First-principles data

According to PBEsol on r2SCAN geometries, the recoil ejection of HfF from the surface of reconstruction of clean monoclinic HfO2(001) in which 2 F were then put in place of O at 11.4 per nm² (collective outward-normal kick to HfF including bridging ligands, 2 Hf-O, 4 Hf-F and 1 F-Hf surface bonds, Hf 1.22 Å below the highest atom, 1.06 nm² cell, 0 K) (remark: not checked against measurements) has an E_removal (neutral HfF to infinite separation, unrelaxed) of 21.77 eV.
At the r2SCAN+rVV10 on r2SCAN geometries level, the recoil ejection of Cl from the surface of surface formed when 4.7 Cl atoms per nm² are added to clean Ge(100) with p(2×2) dimer buckling (1.28 nm² slab at 0 K, outermost Cl launched along the outward normal, 1 bond to substrate Ge) (remark: the same calculation in r2SCAN missed its lab check on differences between elements' cohesive energies) shows an E_removal (neutral Cl to infinite separation, unrelaxed) of 3.65 eV.
At the r2SCAN level, the recoil ejection of SiBr from the surface of H-terminated Si(111) (initially one H per surface Si) with 0.9 H atoms per nm² replaced by Br (SiBr with 3 Si-Si bonds to the surface given a translational kick straight out along the normal, its Si starting 2.26 Å under the highest atom, in a 1.15 nm² cell at 0 K) (remark: this method missed its lab check on differences between elements' cohesive energies) shows an E_removal (neutral SiBr to infinite separation, unrelaxed) of 6.31 eV.